Calculated properties

VP2S6 (P1) by r²SCAN+rVV10 → maximum phonon frequency 605 cm^-1, highest Γ-point LO phonon wavenumber 605 cm^-1, arithmetic mean of the phonon frequencies 277 cm^-1, Debye temperature from the mean phonon frequency 531 K, largest frequency gap in the phonon band structure 86 cm^-1, ZPE 51.5 meV atom⁻¹
zincblende cadmium sulfide, n-type carriers by HSE06 with spin–orbit coupling → absolute Seebeck coefficient S(T = 900 K) at doping level N = 1e+18 cm⁻³ -415 μV K⁻¹, absolute Seebeck coefficient S(T = 900 K) at doping level N = 1e+19 cm⁻³ -224 μV K⁻¹, absolute Seebeck coefficient S(T = 900 K) at doping level N = 1e+20 cm⁻³ -80 μV K⁻¹
CuOSeY (#129), p-type conduction by HSE06 with spin–orbit coupling → absolute Seebeck coefficient S(T = 900 K) at doping level N = 1e+18 cm⁻³ 716 μV K⁻¹, absolute Seebeck coefficient S(T = 900 K) at doping level N = 1e+19 cm⁻³ 518 μV K⁻¹, absolute Seebeck coefficient S(T = 900 K) at doping level N = 1e+20 cm⁻³ 323 μV K⁻¹, absolute Seebeck coefficient S(T = 900 K) at doping level N = 1e+21 cm⁻³ 147 μV K⁻¹
K2HgCl4·H2O (#55) by r2SCAN (remark: without LO-TO splitting) → maximum zone-center phonon frequency (no LO-TO splitting) 3624 cm^-1